Simulation summary

Calculations on Hg3Zn3Se4Te2 [Cm] (at 1.5 GPa) with DFT (PBEsol) (remark: without LO-TO splitting) yield a highest zone-center phonon frequency of 218 cm⁻¹.
Calculations on Sr2GeSe4 [P21/m] (cell parameters taken from Sr2GeS4) with DFT (PBEsol) (remark: doubtful) yield a mean electronic relative permittivity of 7.446 and a long-wavelength refractive index (mean over directions) of 2.729.
Calculations on LuBrI2 [P21/m] with HSE06+D3(BJ) yield a volume of 34 Å³ per atom.
Calculations on Ba2NiZnAs2 [P-6m2] with optB86b-vdW yield a density of states within about 0.2 eV of the Fermi level of 0.594 states/eV per atom.
Calculations on BeCdSn2Sb2As2 [Fmm2] with MACE-MPA-0 (machine-learned potential) yield a transverse speed of sound in a polycrystal of 1.806 km/s and an elastic Debye temperature of 197.5 K.
With DFT-LDA, we obtain for KLiMgSe2 [I-4m2] a volume of 23 Å³ per atom.
With DFT (PBEsol), we obtain for RuPdZnGa [Pmmm] a formation energy of -0.4 eV per atom.
Calculations on In4Co4BiSb3 [P-43m] (-1% [110] uniaxial strain) with DFT (PBEsol) yield a density of states within about 0.4 eV of the Fermi level of 0.741 states/eV per atom, an energy relative to the unstrained cell of 0.642 meV/atom and a uniaxial stress, positive in tension of -1.022 GPa.
Calculations on WAlS4 [Cmmm] with HSE06 hybrid DFT yield a lowest optical phonon at the zone centre (negative if imaginary) of -228.2 cm⁻¹.
Calculations on Ca2Pt3Sn [R-3m] with vdW-DF3-opt1 yield a density of states within about 0.2 eV of the Fermi level of 0.467 states/eV per atom.
Calculations on YZn2Ga2 [I4/mmm] (at 4.5 GPa) with r2SCAN meta-GGA yield a density of states within about 0.2 eV of the Fermi level of 0.221 states/eV per atom.
With r2SCAN meta-GGA, we obtain for IrRhPt10 [I4/mmm] (pressure: 1.5 GPa) a volume of 15 Å³ per atom.
With evGW0@r2SCAN, we obtain for potassium fluoroselenite [P21/m] (+0.8% [100] uniaxial strain) a calculated band gap of 7.5 eV.
Calculations on Sr3Sc2O5S [P4/mmm] with r2SCAN meta-GGA yield a formation energy of -3.3 eV per atom.
With r2SCAN meta-GGA, we obtain for Ta3Pd2 [I4/mmm] (-2% biaxial strain in the (001) plane) a volume of 16 Å³ per atom.
With r2SCAN+SOC, we obtain for Zr4SnC2As [P-6m2] a volume of 17 Å³ per atom.